DFT results

Formula & Space group & Case & experimental value & Theory & Remark & Theoretical band gap [eV] \\
\hline
CoAg & P21/m & - & - & HISS & doubtful: it relaxed to a cell whose proportions differ from the given one's by over 8% & 0.0 \\
Nb$_4$W$_2$Si$_3$Ge & Cm, monoclinic & - & - & r²SCAN+SOC & - & 0.0 \\
La$_2$Ni$_3$ZnSb$_4$ & P-4m2, tetragonal & uniaxially strained by +0.5% along [110] & - & HSE06 & - & 0.0 \\
trigonal GeSb$_4$Te$_7$ & - & - & GeSb4Te7 (amorphous): optical gap 0.5 eV (film, optical transmission) & HSE06 & - & 0.5 \\
Ga$_5$N$_2$PSb$_2$ & R3m, rhombohedral & in the Ga$_5$N$_2$PAs$_2$ lattice & - & HSE06 & - & 0.0 \\
Tl$_2$PbZn$_2$S$_4$ & C2/m, monoclinic & in the Cs$_2$PbZn$_2$S$_4$ lattice & - & HSE06 & - & 2.1 \\
Lu4ZrAg5 & P4/mmm & on the lattice of Sc4ZrAg5 & - & r²SCAN+SOC & - & 0.0 \\
Ca2ZrO4 & I4/mmm & - & - & DD-RSH-CAM & - & 6.0 \\
PbHg4S5 & I4/mmm & at 2 GPa & - & HSE06 & - & 0.0 \\
SrGaSiH & P3m1, trigonal & - & - & WC & - & 0.4 \\
La2CoSiGe & Cm & -2.4% uniaxial strain along [100], other dimensions held & - & N12 & - & 0.0 \\
Mg$_2$AlSbN$_4$ & Pmn2$_1$, orthorhombic & uniaxially strained by -0.75% along [001] & - & HSE06 & - & 3.2 \\
TaNb$_6$WC$_4$ & P3m1, trigonal & (0001)-plane biaxial strain: +1%, cell clamped out of plane & - & HSE06 & - & 0.0 \\
LaPdZn & Pnma, orthorhombic & uniaxially strained by -1% along [001] & - & r2SCAN & - & 0.0 \\
HgCd$_3$Se$_2$Te$_2$ & R3m, rhombohedral & under biaxial strain of -1% in the (10-10) plane & - & r²SCANh & - & 0.7 \\
Nb2VW3 & P4/mmm & - & - & r2SCAN & - & 0.0 \\